orthorhombic CaAu2 (Imma), neutral interstitial O, 24-site supercell; r2SCAN meta-GGA; N(E) within ~0.4 eV of E_F: 0.275 states/eV per atom
CaMg5Sn6, thin film exposing the (010) face, thickness ≈ 14 Å, indexed as {110} in the underlying tetragonal cell, Ag substituted for the outermost Mg; WC (remark: doubtful); N(E) within ~0.2 eV of E_F: 0.418 states/eV per atom
rhombohedral Mg4Rh2PtAu (R-3m); r2SCAN+SOC; N(E) within ~0.2 eV of E_F: 0.153 states/eV per atom
Sr4Cu4Si3Ge5 (Cm); HSE06 hybrid DFT; N(E) within ~0.4 eV of E_F: 0.259 states/eV per atom
Cu2ZnSnS4 (I-42m), Cr substituting for Zn, 1 in 5; DFT (PBEsol); cell spin magnetic moment: 3.926 μ_B; largest on-site spin moment: 3.098 μ_B
trigonal Ga16RhSe15 (P3m1); r2SCAN+D3(BJ); lattice parameter a: 7.522 Å; cell parameter along the c axis: 15.45 Å
orthorhombic TiCoSn (Pnma), Zn incorporated on the Sn sublattice, substituted fraction x = 1/8; r2SCAN+rVV10 (remark: doubtful: the average over energy may be far from the value at the Fermi level itself, and can even change the other way); N(E) within ~0.4 eV of E_F: 0.543 states/eV per atom
monoclinic Sn3GeS4Se4 (Pm), two-dimensional crystal, 1 monolayer; HSEsol; theoretical smallest valence-to-conduction band gap at the same k-point: 1.255 eV
trigonal Sc6PdSi2 (P31m), neutral Sc monovacancy (11-fold site), 27-atom supercell, referenced to the pure elements; HSE06 hybrid DFT (remark: doubtful: it includes the strain energy of another functional's geometry); formation energy E_f: 1.69 eV
MoAlSb, thin film exposing the (100) face, thickness: approx. 9 Å; DFT (PBEsol); workfunction: 4.43 eV
orthorhombic iron diantimonide (Pnnm), (001) surface plane, t_film = 7.8 Å; DFT (PBEsol) (remark: doubtful: the average over energy may be far from the value at the Fermi level itself, and can even change the other way); N(E) within ~0.2 eV of E_F: 0.909 states/eV per atom
monoclinic Au4Cu5Zn (C2/m), (010) surface plane, t_film = 7.7 Å; r2SCAN+SOC; theoretical bandgap energy: 0.00 eV